First-principles data

formula & space group & functional & intrinsic Seebeck coefficient at 900 K [μV K⁻¹] \\
\hline
monoclinic HgMg2Se3 & Cc & r²SCAN+SOC & -713 \\